TiAgCu2 (Fm-3m, no. 225); PET-OMAD-S (machine-learned potential); K_0: 139 GPa